Simulation summary

| formula | symmetry | case | theory | lowest zone-centre optic mode frequency (negative when imaginary) [cm-1] |
|---|---|---|---|---|
| GeSnSe2 | P4/mmm | - | SevenNet-l3i5 (machine-learned potential) | -88.10 |
| Hf2GaSb3 | P-4m2 | at a pressure of 1.5 GPa | PBEsol | 80.35 |